{"formula": "gaseous Ta(NMe2)5", "case": "name: pentakis(dimethylamido)tantalum (PDMAT)", "xc": "G0W0@ωB97X-D3(BJ)//ωB97X-D3(BJ)", "remark": "not checked against measurements", "negative of the energy of occupied level 19 relative to vacuum, counted from the highest, degenerate levels grouped [eV]": 22.3, "negative of the energy of occupied level 20 relative to vacuum, counted from the highest, degenerate levels grouped [eV]": 22.7, "negative of the energy of occupied level 21 relative to vacuum, counted from the highest, degenerate levels grouped [eV]": 26.6, "negative of the energy of occupied level 22 relative to vacuum, counted from the highest, degenerate levels grouped [eV]": 27.1}